Computed values

## nickel monosilicide (Pmmn), Sn dopant on a Si site, site fraction 1/16
HSE06 results
remark: doubtful: it includes the strain energy of another functional's geometry
substitution energy E_sub: 1.75 eV

## Ga2Pt2Ca (P4/nmm), (1 0 0) slab, film 4.1 angstroms in thickness
HISS+SOC results
calculated band gap Eg: 0.00 eV

## MnCuYTe3 (Cmcm), 2D sheet, number of layers: 1
rVV10 results
cleaving energy: 0.36 J/m²

## MoPt5Cu4 (P4/mmm)
EAM (force field) results
atomic volume: 13.4 Å³/atom